Relaxed structures from a DFT study of interstitial Pt in ScAl7N8 (Cm)

They can include metastable forms and reference structures, such as a clean host or a free molecule. Learned potentials proposed many of the starting structures, and made any amorphous part.

A periodic cell (Al28N32PtSc4, charge +2, net moment 2 μB), relaxed in DD-RSH-CAM with forces of up to 0.11 eV/Å left:
65
Lattice="-5.0116 6.3218 5.4805 5.0116 6.3218 -5.4805 -5.0257 6.3218 -5.484" pbc="T T T"
Al 0.059 11.001 -8.141
N -0.622 9.432 -7.381
Al -2.508 9.462 -7.318
Al -2.445 12.617 -7.335
N -0.539 12.602 -7.31
Al -2.523 15.761 -7.347
N -2.955 6.324 -5.473
Sc 0.025 9.405 -5.464
N 2.11 9.412 -5.487
N -3.109 9.548 -5.508
N -2.948 12.631 -5.516
Al -4.961 15.721 -5.47
N -3.041 15.734 -5.503
Al -1.133 6.475 -5.307
Al -2.442 11.078 -4.605
Al -2.45 14.173 -4.586
Al 2.705 7.945 -4.501
N -5.436 8.016 -4.477
N -5.617 10.965 -4.519
N -0.569 11.104 -4.54
N -5.588 14.261 -4.495
N -5.405 17.207 -4.45
N -0.867 7.955 -4.382
Al -2.769 8.083 -4.417
N 1.962 4.721 -2.755
Al 0.041 4.763 -2.756
N 1.935 7.858 -2.777
Al -5.016 10.965 -2.787
N -3.044 11.046 -2.75
Al 0.063 11.009 -2.793
N -3.049 14.201 -2.755
N -3.065 4.69 -2.673
Al -5.002 7.885 -2.67
Al 0.003 7.87 -2.739
Al -4.981 14.226 -2.745
N -3.133 7.924 -2.608
N -0.613 6.303 -1.952
N -0.425 12.626 -2.032
Al -2.253 12.658 -2.047
N -0.508 3.148 -1.876
N -5.661 9.451 -1.924
Al -7.643 12.603 -1.947
Al -2.408 3.119 -1.828
Al -2.497 6.304 -1.828
Al -2.403 9.474 -1.794
N -0.503 9.469 -1.81
N -5.671 12.609 -1.823
Pt -4.144 12.007 -0.501
Al 0.013 3.193 -0.026
Al -4.976 6.287 0.015
N -3.026 6.289 0.014
Sc 0.017 6.292 -0.02
Sc -5.013 9.458 -0.009
N -2.902 9.474 0.027
N -2.37 12.603 0.018
Sc -0.097 12.609 -0.014
Al -2.456 4.693 0.907
Al -2.435 7.869 0.925
N -5.586 7.794 0.95
Al -7.691 10.938 0.985
Al -2.235 10.901 1.041
N -5.717 11.16 0.965
N -3.068 4.682 2.708
Al -4.927 7.907 2.684
N -3.048 7.897 2.72

A periodic cell (Al28N32PtSc4, charge +2), relaxed in DD-RSH-CAM with forces of up to 0.16 eV/Å left:
65
Lattice="-5.0116 6.3218 5.4805 5.0116 6.3218 -5.4805 -5.0257 6.3218 -5.484" pbc="T T T"
Al 0.063 10.993 -8.148
N -0.616 9.424 -7.377
Al -2.507 9.449 -7.323
Al -2.442 12.608 -7.344
N -0.538 12.595 -7.318
Al -2.522 15.758 -7.347
N -2.982 6.335 -5.476
Sc 0.031 9.414 -5.458
N 2.122 9.418 -5.497
N -3.123 9.554 -5.53
N -2.943 12.629 -5.526
Al -4.962 15.707 -5.464
N -3.041 15.735 -5.505
N 2.665 6.294 -5.448
Al -1.185 6.548 -5.308
Al -2.442 11.067 -4.616
Al -2.443 14.173 -4.594
N -5.422 8.032 -4.476
Al 2.724 7.969 -4.496
N -5.615 10.976 -4.499
N -0.566 11.112 -4.544
N -5.58 14.239 -4.478
N -5.415 17.197 -4.452
N -0.919 8.011 -4.361
Al -2.812 8.115 -4.404
N 1.966 4.706 -2.765
Al 0.051 4.77 -2.772
N 1.936 7.856 -2.783
Al -4.988 10.967 -2.761
N -3.039 11.011 -2.787
Al 0.05 11.009 -2.789
N -3.048 14.188 -2.764
N -3.05 4.685 -2.702
Al -5.006 7.887 -2.666
Al -0.003 7.878 -2.744
Al -4.969 14.212 -2.728
N -3.144 7.914 -2.599
Al -2.309 12.607 -2.076
N -0.61 6.301 -1.966
N -0.47 12.625 -2.024
N -0.508 3.157 -1.897
N -5.661 9.451 -1.918
Al -7.631 12.578 -1.937
Al -2.406 3.111 -1.844
Al -2.496 6.298 -1.836
Al -2.4 9.463 -1.801
N -0.499 9.465 -1.802
N -5.633 12.575 -1.757
Pt -4.139 12.133 -0.289
Al 0.007 3.208 -0.031
Al -4.972 6.291 0.008
N -3.022 6.273 0.005
Sc 0.023 6.286 -0.025
N -2.883 9.423 0.02
Sc -4.98 9.473 -0.023
Sc -0.116 12.608 -0.01
Al -2.454 4.693 0.909
N -5.575 7.808 0.939
Al -2.429 7.842 0.924
N -5.678 11.218 0.897
Al -2.243 10.848 1.027
Al -7.692 10.954 0.95
N -3.079 4.676 2.709
Al -4.933 7.897 2.681
N -3.042 7.87 2.725

A periodic cell (Al28N32PtSc4, charge -2), relaxed in DD-RSH-CAM with forces of up to 0.16 eV/Å left:
65
Lattice="-5.0116 6.3218 5.4805 5.0116 6.3218 -5.4805 -5.0257 6.3218 -5.484" pbc="T T T"
Al 0.085 11.059 -8.332
N -0.435 9.457 -7.608
Al -2.292 9.457 -7.526
Al -2.385 12.601 -7.309
N -0.482 12.573 -7.29
Al -2.499 15.779 -7.264
Pt -4.23 9.456 -6.086
N -2.197 9.456 -5.552
N -2.83 6.316 -5.476
Sc -4.939 6.604 -5.49
Sc -0.106 9.457 -5.545
Sc -4.938 12.311 -5.49
N -2.83 12.598 -5.476
Al -4.935 15.779 -5.473
N 2.147 9.457 -5.443
N -2.987 15.779 -5.434
Al -2.327 7.873 -4.575
Al -2.327 11.04 -4.576
N -5.485 14.199 -4.63
Al -2.412 14.17 -4.554
N -5.485 17.358 -4.63
N -0.341 7.749 -4.435
Al 2.198 7.715 -4.412
N -0.344 11.164 -4.435
N -6.018 7.753 -4.181
N -6.016 11.16 -4.181
N 2.077 4.775 -2.865
Al -4.927 14.176 -2.852
N -3.055 4.733 -2.768
Al 0.113 4.741 -2.761
N -3.05 7.885 -2.778
N -3.051 11.028 -2.778
N -3.055 14.181 -2.767
Al -4.988 7.868 -2.678
Al -4.988 11.045 -2.678
Al 0.008 7.841 -2.618
N 1.859 7.859 -2.551
Al 0.008 11.073 -2.619
N -0.625 3.135 -2.231
Al -2.446 3.135 -1.924
Al -2.487 6.283 -1.869
N -0.624 6.256 -1.906
N -5.596 9.457 -1.875
Al -2.437 9.457 -1.86
Al -2.487 12.63 -1.869
N -0.624 12.657 -1.906
N -0.553 9.457 -1.816
Al -7.396 12.635 -1.829
N -5.493 12.662 -1.81
N -3.079 6.354 -0.066
N -3.079 12.559 -0.067
Al -4.978 6.323 -0.001
N -2.879 9.457 -0.032
Al -4.977 12.59 -0.002
Sc -4.949 9.457 0.066
Al -1.017 3.134 0.646
Al -2.335 7.854 0.831
Al -2.335 11.059 0.831
Al -7.424 11.065 0.927
N -5.554 7.766 0.953
N -5.554 11.147 0.953
Al -2.811 4.876 1.069
N -2.935 7.817 2.615
Al -4.898 7.851 2.72
N -3.153 4.732 2.929

A periodic cell (Al28N32PtSc4), relaxed in HSE06 with forces of up to 0.10 eV/Å left:
65
Lattice="-5.0116 6.3218 5.4805 5.0116 6.3218 -5.4805 -5.0257 6.3218 -5.484" pbc="T T T"
Al 0.01 11.075 -8.235
N -0.729 12.675 -7.469
N -0.66 9.551 -7.37
Al -2.607 12.672 -7.403
Al -2.54 9.515 -7.334
Al -2.543 15.827 -7.337
Sc -5.013 6.35 -5.454
Al 0.024 6.342 -5.473
N -3.117 9.445 -5.525
Al -5.018 9.461 -5.479
N 2.097 9.561 -5.464
Sc 0.008 9.678 -5.461
Al -5.017 15.88 -5.474
N -3.115 15.886 -5.525
N 1.966 6.349 -5.444
N -2.959 12.665 -5.45
Al -1.098 12.653 -5.089
Al -2.43 7.925 -4.627
N -0.548 7.899 -4.59
Al 2.532 7.953 -4.558
N -5.632 8.012 -4.511
N -5.628 17.334 -4.507
N -5.414 10.943 -4.435
Al -2.812 10.933 -4.422
N -5.413 14.401 -4.431
Al -2.806 14.397 -4.423
N -0.937 11.04 -4.296
N -3.028 4.729 -2.823
Al 0.05 4.727 -2.82
N 1.919 4.742 -2.765
Al -5.005 7.953 -2.76
N -3.021 7.958 -2.825
Al 0.043 7.962 -2.816
N 1.913 7.956 -2.766
Al -0.02 11.093 -2.696
Al -5.025 11.056 -2.625
N -3.161 11.058 -2.58
Al -5.023 14.287 -2.624
N -3.16 14.277 -2.579
Al -2.28 6.332 -2.078
N -0.447 6.343 -2.073
N -5.678 9.476 -1.896
Al -7.499 12.67 -1.858
N -0.627 12.666 -1.892
Al -2.436 3.211 -1.811
N -0.534 3.208 -1.814
Al -2.434 9.48 -1.81
N -0.533 9.483 -1.811
N -5.601 12.671 -1.821
Al -2.525 12.668 -1.795
Pt -4.157 6.442 -0.667
Sc -0.154 6.351 -0.019
Sc -4.999 9.318 0.011
N -2.907 9.468 0.018
N -7.958 12.665 -0.03
N -2.305 6.351 0.056
Al -7.44 11.083 0.853
N -5.558 11.105 0.89
Al -2.476 11.069 0.923
Al -2.307 4.723 0.983
Al -2.307 7.979 0.984
N -5.947 7.954 1.186
N -3.098 4.776 2.716
N -3.095 7.923 2.72
Al -5.03 7.919 2.783

A periodic cell (Al28N32PtSc4, charge +1, atomic moments summing to 0.8 μB), relaxed in r2SCAN with forces of up to 0.28 eV/Å left:
65
Lattice="-5.0116 6.3218 5.4805 5.0116 6.3218 -5.4805 -5.0257 6.3218 -5.484" pbc="T T T"
Al 0.039 11.038 -8.243
N -0.626 9.526 -7.382
Al -2.571 12.658 -7.411
N -0.657 12.658 -7.373
Al -2.506 9.515 -7.327
Al -2.511 15.79 -7.337
Sc -4.981 6.33 -5.485
N 1.986 6.33 -5.472
Al -4.98 9.438 -5.496
N -3.077 9.456 -5.53
N 2.135 9.517 -5.479
Sc 0.051 9.621 -5.467
N -2.917 12.643 -5.474
N -3.074 15.832 -5.539
Al -4.976 15.866 -5.49
Al -1.014 12.629 -5.248
Al -2.409 7.924 -4.683
N -0.535 7.858 -4.569
Al 2.56 7.91 -4.578
N -5.607 7.984 -4.512
N -5.6 17.324 -4.506
N -5.399 10.902 -4.444
Al -2.717 10.937 -4.439
N -0.848 11.059 -4.361
Al -2.708 14.348 -4.447
N -5.395 14.404 -4.441
N -3.025 4.668 -2.895
N -3.025 7.961 -2.883
Al 0.075 4.711 -2.801
N 1.95 4.745 -2.769
Al 0.066 7.938 -2.799
N 1.941 7.918 -2.777
Al -4.988 7.959 -2.771
Al 0.017 11.079 -2.725
Al -4.972 11.038 -2.644
N -3.108 11.037 -2.612
Al -4.968 14.268 -2.642
N -3.104 14.255 -2.618
Al -2.287 6.301 -2.369
N -0.505 6.322 -2.025
N -5.646 9.465 -1.908
N -0.598 12.644 -1.922
Al -7.456 12.651 -1.879
Al -2.403 3.184 -1.828
N -0.505 3.179 -1.835
Al -2.403 9.464 -1.82
N -0.506 9.472 -1.83
Al -2.485 12.648 -1.818
N -5.555 12.653 -1.839
Pt -3.922 6.465 -0.708
Sc -0.103 6.329 0.012
Sc -4.955 9.334 0.004
N -2.867 9.476 0.011
N -7.917 12.642 -0.05
Al -4.963 12.643 -0.004
N -2.366 6.342 0.379
Al -7.415 11.035 0.793
N -5.539 11.103 0.909
Al -2.445 11.078 0.909
Al -2.263 4.614 1.036
N -5.852 7.889 1.117
Al -2.259 8.058 1.058
N -3.067 4.733 2.74
Al -4.994 7.89 2.758
N -3.066 7.932 2.756

A periodic cell (Al28N32PtSc4), relaxed in DD-RSH-CAM with forces of up to 0.11 eV/Å left:
65
Lattice="-5.0116 6.3218 5.4805 5.0116 6.3218 -5.4805 -5.0257 6.3218 -5.484" pbc="T T T"
Al 0.006 11.072 -8.24
N -0.727 12.675 -7.478
N -0.662 9.549 -7.373
Al -2.6 12.672 -7.407
Al -2.541 9.515 -7.334
Al -2.544 15.826 -7.336
Sc -5.014 6.349 -5.457
Al 0.022 6.343 -5.47
N -3.115 9.446 -5.521
Al -5.016 9.464 -5.477
N 2.095 9.56 -5.463
Sc 0.006 9.671 -5.461
Al -5.015 15.878 -5.472
N -3.113 15.886 -5.521
N 1.965 6.349 -5.445
N -2.951 12.666 -5.449
Al -1.094 12.655 -5.092
Al -2.43 7.923 -4.624
N -0.55 7.896 -4.584
Al 2.534 7.954 -4.558
N -5.632 8.013 -4.514
N -5.628 17.332 -4.51
N -5.42 10.942 -4.437
Al -2.798 10.932 -4.421
N -5.418 14.402 -4.432
Al -2.793 14.399 -4.422
N -0.929 11.047 -4.3
N -3.03 4.731 -2.821
Al 0.049 4.733 -2.816
N 1.917 4.743 -2.765
Al -5.008 7.955 -2.764
N -3.024 7.958 -2.823
Al 0.043 7.957 -2.814
N 1.912 7.955 -2.766
Al -0.022 11.095 -2.696
Al -5.023 11.054 -2.631
N -3.161 11.056 -2.583
Al -5.021 14.289 -2.63
N -3.16 14.279 -2.583
Al -2.284 6.333 -2.071
N -0.454 6.343 -2.07
N -5.678 9.476 -1.898
Al -7.494 12.67 -1.857
N -0.631 12.667 -1.893
Al -2.435 3.212 -1.809
N -0.535 3.208 -1.813
Al -2.433 9.48 -1.808
N -0.533 9.484 -1.81
N -5.597 12.671 -1.823
Al -2.528 12.668 -1.796
Pt -4.161 6.428 -0.676
Sc -0.155 6.351 -0.017
Sc -5.002 9.327 0.012
N -2.91 9.466 0.019
N -7.959 12.666 -0.03
N -2.309 6.352 0.062
Al -7.441 11.086 0.856
N -5.561 11.11 0.895
Al -2.474 11.067 0.923
Al -2.31 4.725 0.983
Al -2.308 7.978 0.985
N -5.94 7.951 1.182
N -3.097 4.775 2.72
N -3.095 7.923 2.722
Al -5.034 7.918 2.783

A periodic cell (Al28N32PtSc4, charge +3, atomic moments summing to 0.8 μB), relaxed in r2SCAN:
65
Lattice="-5.0116 6.3218 5.4805 5.0116 6.3218 -5.4805 -5.0257 6.3218 -5.484" pbc="T T T"
Al 0.055 11.057 -8.239
N -0.57 9.512 -7.385
Al -2.443 9.515 -7.302
N -0.492 12.634 -7.297
Al -2.419 12.659 -7.305
Al -2.531 15.794 -7.333
N -3.195 15.927 -5.559
Al -5.005 9.411 -5.48
N -3.061 9.412 -5.501
N 2.057 9.462 -5.499
N -3.067 12.671 -5.462
Al -0.016 6.311 -5.41
N 1.926 6.308 -5.388
Sc -0.019 9.549 -5.447
Al -2.468 7.856 -4.557
Al -2.723 10.935 -4.561
Al -3.441 14.4 -4.639
N -0.588 7.845 -4.53
N -5.62 7.948 -4.513
Al 2.537 7.906 -4.522
N -5.541 10.886 -4.487
N -0.644 11.319 -4.523
N -5.407 14.356 -4.52
N -5.633 17.377 -4.493
Pt -1.703 12.98 -3.845
N -3.061 4.699 -2.76
Al 0.06 4.74 -2.769
Al -4.994 7.901 -2.756
N -3.085 7.891 -2.753
Al 0.058 7.887 -2.778
Al 0.087 11.065 -2.754
N 1.963 4.752 -2.685
N 1.948 7.885 -2.718
Al -5.037 10.985 -2.712
N -3.142 10.984 -2.689
N -3.109 14.222 -2.725
Al -5.111 14.222 -2.645
N -0.667 12.711 -2.055
Al -2.445 6.296 -1.966
N -0.584 6.318 -2.038
N -5.672 9.436 -1.927
Al -2.44 9.431 -1.862
N -0.548 9.508 -1.922
N -0.49 3.149 -1.84
Al -2.41 3.168 -1.839
Al -7.407 12.605 -1.807
N -5.503 12.595 -1.805
Al -2.712 12.567 -1.692
Sc -0.241 6.238 -0.075
Al -4.686 6.311 -0.12
Al -0.163 9.63 -0.078
N -2.753 6.264 -0.049
Sc -4.951 9.488 -0.035
N -2.82 9.493 -0.01
N -7.976 12.635 -0.021
Al -2.392 4.647 0.942
Al -2.466 7.917 0.94
Al -7.495 11.066 0.911
N -4.956 7.76 0.977
N -5.611 11.111 0.97
Al -2.467 11.069 0.995
N -3.052 4.759 2.718
N -2.857 7.893 2.804
Al -4.73 7.98 2.793
Sc -5.022 6.34 5.418

A periodic cell (Al28N32PtSc4, charge +3, atomic moments summing to 0.8 μB), relaxed in r2SCAN:
65
Lattice="-5.0116 6.3218 5.4805 5.0116 6.3218 -5.4805 -5.0257 6.3218 -5.484" pbc="T T T"
Al -0.025 10.985 -8.193
N -0.661 9.436 -7.407
Al -2.531 9.472 -7.333
Al -2.395 12.605 -7.287
N -0.492 12.594 -7.285
N -3.195 9.605 -5.559
N -3.067 6.349 -5.462
Sc 0.06 9.488 -5.516
N 2.192 9.493 -5.49
N -2.964 12.635 -5.502
Al -5.005 15.733 -5.48
N -3.061 15.733 -5.501
Al -0.016 12.632 -5.41
Al -3.441 8.078 -4.639
Al -2.483 11.066 -4.57
Al -2.468 14.178 -4.557
N 0.056 7.76 -4.503
Al 2.545 7.917 -4.54
N -5.407 8.034 -4.52
N -5.633 11.055 -4.493
N -0.6 11.111 -4.51
N -5.62 14.27 -4.513
N -5.541 17.208 -4.488
Pt -1.702 6.658 -3.845
Al 0.087 4.743 -2.754
N 1.96 4.759 -2.763
N -3.061 11.021 -2.76
Al -4.956 11.057 -2.759
Al 0.06 11.062 -2.769
Al -4.994 14.222 -2.756
N -3.085 14.213 -2.753
N -3.142 4.662 -2.689
N -3.108 7.9 -2.725
N 2.155 7.893 -2.676
Al 0.281 7.98 -2.688
Al -5.111 7.9 -2.645
N -0.667 6.389 -2.055
Al -2.445 12.618 -1.966
N -0.584 12.639 -2.038
Al -2.44 3.109 -1.862
N -0.548 3.186 -1.922
N -5.582 9.512 -1.904
Al -7.454 9.515 -1.822
Al -2.41 9.489 -1.839
N -0.49 9.471 -1.84
N -5.503 12.634 -1.816
Al -7.431 12.659 -1.824
Al -2.712 6.245 -1.692
Al -0.163 3.308 -0.078
Sc -0.01 6.34 -0.062
Al -4.686 12.633 -0.12
Sc -0.241 12.559 -0.075
Sc -5.03 9.549 0.033
N -2.955 9.462 -0.018
N -2.753 12.586 -0.049
N -3.086 6.308 0.092
Al -7.735 10.935 0.92
Al -2.392 10.969 0.942
Al -2.467 4.747 0.995
N -5.6 7.845 0.95
Al -2.475 7.906 0.959
N -5.656 11.319 0.957
Al -4.954 7.887 2.703
N -3.048 4.752 2.795
N -3.064 7.885 2.762

A periodic cell (Al28N32PtSc4, charge +1, atomic moments summing to 0.8 μB), relaxed in r2SCAN with forces of up to 0.21 eV/Å left:
65
Lattice="-5.0116 6.3218 5.4805 5.0116 6.3218 -5.4805 -5.0257 6.3218 -5.484" pbc="T T T"
Al 0.037 11.041 -8.124
N -0.639 9.473 -7.389
Al -2.446 12.652 -7.36
Al -2.514 9.474 -7.342
N -0.545 12.654 -7.316
N -2.917 6.319 -5.47
Sc 4.898 6.329 -5.466
Sc 0.055 9.332 -5.478
Al -4.979 9.547 -5.486
N -3.078 9.512 -5.544
N 2.148 9.478 -5.466
N -2.905 12.636 -5.529
Sc -4.979 12.65 -5.485
Al -4.981 15.761 -5.495
N -3.078 15.768 -5.524
Al -1.007 6.298 -5.256
N 2.667 6.349 -5.16
Al -2.406 11.03 -4.681
Al -2.417 14.233 -4.674
N -0.529 11.1 -4.572
N -5.597 11.006 -4.504
N -5.611 14.307 -4.521
N -0.842 7.883 -4.367
Al -2.715 8.024 -4.449
Al 2.752 8.049 -4.423
N -5.388 8.083 -4.436
N -5.399 17.227 -4.443
N -3.024 10.988 -2.883
N -3.035 14.261 -2.855
Al -4.973 11.043 -2.76
Al 0.084 11.024 -2.808
Al -5.01 14.291 -2.782
N 1.942 4.74 -2.75
Al 0.015 4.76 -2.727
Al 0.017 7.888 -2.727
N 1.946 7.931 -2.724
N -3.108 4.71 -2.61
Al -4.966 7.946 -2.639
N -3.102 7.928 -2.614
Al -2.263 12.598 -2.339
N -0.478 12.638 -2.033
N -0.599 6.322 -1.92
N -5.634 9.527 -1.9
Al -7.584 12.659 -1.921
N -5.664 12.666 -1.891
Al -2.401 3.142 -1.813
N -0.504 3.148 -1.831
Al -2.486 6.321 -1.817
Al -7.514 9.514 -1.844
Al -2.402 9.502 -1.829
N -0.502 9.499 -1.834
Pt -3.923 12.872 -0.73
Al -4.962 6.317 -0.001
N -3.024 6.332 0.015
N -2.883 9.523 -0.002
Sc -4.97 9.608 0.016
Al -2.442 4.754 0.915
N -5.556 7.85 0.916
Al -2.455 7.918 0.904
Al -7.733 10.938 1.039
Al -2.269 10.949 1.023
N -5.857 11.055 1.115
N -3.055 4.745 2.716
Al -4.945 7.937 2.681
N -3.071 7.918 2.705

A periodic cell (Al28N32PtSc4, charge +1, atomic moments summing to 0.8 μB), relaxed in r2SCAN with forces of up to 0.21 eV/Å left:
65
Lattice="-5.0116 6.3218 5.4805 5.0116 6.3218 -5.4805 -5.0257 6.3218 -5.484" pbc="T T T"
Al 0.077 11.103 -8.289
Al -2.27 9.528 -7.822
N -0.485 9.489 -7.514
Al 2.447 9.467 -7.401
Al -2.41 12.626 -7.312
N -0.51 12.628 -7.316
Pt -3.929 9.254 -6.212
N -2.871 6.327 -5.468
Sc -4.964 6.472 -5.479
Sc -0.121 9.475 -5.468
N 2.101 9.485 -5.468
Sc -4.977 12.518 -5.466
N -2.89 12.603 -5.485
Al -4.969 15.81 -5.483
N -3.03 15.794 -5.467
N -2.352 9.455 -5.162
Al -2.462 14.209 -4.578
N -5.562 14.277 -4.566
N -5.548 17.349 -4.573
Al -2.276 11.177 -4.46
N -0.37 7.721 -4.435
Al -2.267 7.755 -4.425
Al 2.303 7.781 -4.447
N -5.861 7.922 -4.369
N -5.864 11.071 -4.367
N -0.381 11.221 -4.442
N 1.995 4.817 -2.882
N -3.062 4.737 -2.766
Al 0.045 4.761 -2.758
N -3.077 11.064 -2.752
Al -4.953 14.19 -2.801
N -3.078 14.208 -2.777
Al -5.001 7.917 -2.729
N -3.072 7.873 -2.726
Al -5.004 11.046 -2.729
Al 0.052 7.859 -2.638
N 1.916 7.877 -2.613
Al 0.044 11.085 -2.642
N -0.645 3.139 -1.89
N -0.615 6.277 -1.898
N -5.618 9.483 -1.922
Al -2.44 9.475 -1.878
Al -2.506 12.652 -1.861
N -0.632 12.653 -1.906
Al -2.495 6.291 -1.842
Al -7.504 9.483 -1.818
N -0.538 9.473 -1.833
Al -7.42 12.662 -1.815
N -5.523 12.657 -1.833
N -3.07 12.615 -0.062
Al -4.974 6.365 -0.013
N -3.071 6.358 -0.041
Sc -4.972 9.476 -0.003
N -2.898 9.491 -0.046
Al -4.972 12.579 -0.004
Al -1 3.185 0.226
Al -2.409 7.893 0.808
Al -2.399 11.097 0.801
Al -7.46 11.051 0.914
Al -2.715 4.867 1.041
N -5.604 7.819 0.962
N -5.59 11.12 0.978
N -3.027 7.865 2.627
Al -5.003 7.835 2.701
N -3.102 4.772 2.872
